DFT results

1. rock-salt TiC (Fm-3m), (001) surface, 12.9 Å film: WC N(E) within ~0.2 eV of EF 0.136 states/eV per atom